DFT results

1. Ag8Ti5V [Cmmm]: PBEsol+DMFT (remark: not the ground state) largest screened d-shell local moment in the paramagnetic phase 2.811 μB, largest equal-time local magnetic moment of any d shell 3.147 μB
2. GaMn4Nb4Ni4Zn3 [P-43m]: MACE-MPA-0 (machine-learned potential) ΔH_f -0.10 eV/atom
3. Nb6GaSn [Pm-3]: AM05 (remark: doubtful: it includes the strain energy of another functional's geometry) ΔH_f -0.19 eV/atom
4. chalcopyrite magnesium germanium arsenide, -1.2% (100) biaxial strain: HSE calculated E_g (direct) 1.595 eV, hole effective mass m_h* harmonically averaged over directions 0.206 m_0, energy difference ΔE with respect to the unstrained lattice 2.055 meV per atom, direction-averaged in-plane stress σ_ip (positive for tension) -1.086 GPa
5. MgTaCu4 [F-43m], +0.75% biaxial strain in the (001) plane: optB88-vdW D(E) averaged from about 0.2 eV below to about 0.2 eV above E_F 0.726 states/eV per atom
6. ZrCd2 [I41/amd]: mBEEF D(E) averaged from about 0.4 eV below to about 0.4 eV above E_F 0.870 states/eV per atom
7. C2H7NS [Cc], under 4.5 GPa: r2SCAN+D3(BJ) calculated E_g (direct) 4.644 eV
8. NiTaTe5 [Cmcm]: rev-vdW-DF2 (remark: doubtful) D(E) averaged from about 0.4 eV below to about 0.4 eV above E_F 0.339 states/eV per atom